Computed values

LAK on r2SCAN geometries predicts that an O atom (bonded to 1 In and 3 Zn; 3.98 Å from the defect) at interstitial H (charge +1; as a hydroxyl; nearest metals Zn at 2.4 Å, Zn at 2.4 Å, In at 2.7 Å, In at 2.7 Å and In at 2.7 Å) in low-density amorphous InGaZnO4 (5.24 g/cm³) (remark: such values missed their lab check; a learned potential made the glass) has a ¹⁷O QCC (C_Q) of 1.56 MHz.